First-principles data

monoclinic HfO2 in P21/c, Ba on Hf's site next to a vacancy of O, charge -3, spin 1/2, on the O site with 3 Hf at a mean 2.08 Å, about C1 symmetry, nucleus: Hf with 7 O at 2.05 to 2.24 Å, 3.49 Å from the atom with the most spin by DD-PBE0 on HSE06 geometries (remark: hardly checked against measurements for such a metal; the orbital term is left out, and may be large; the isotropic part lacks core polarization) → isotropic hyperfine coupling constant of ¹⁷⁷Hf 12.3 MHz, ¹⁷⁷Hf dipolar HFC A_dip (A∥ = A_iso + 2A_dip) 0.54 MHz